Simulation summary

According to DFT-r2SCAN, Na7O2(PO4) (P2_1, No. 4) has a shear modulus of 26 GPa and a Young's modulus of elasticity of 67 GPa.
At the HSE06 with spin-orbit coupling where it matters, averaged at 300 K, over all directions level, AgAlSiSe4 (I-4) shows an avg. mh* at the HSE06 level of 1.54 m_e.
According to DFT-r2SCAN, NaTa11B4Bi2 (I-4m2, No. 119) has a volume per atom of 16 Å³ per atom.
At the DFT-PBEsol level, a (100) slab of Na9O3(PO4) (P-4m2, No. 115) (terminated at a different atomic plane) (remark: perhaps lowered by a distortion) shows a surface energy per unit area of 0.1 J/m^2.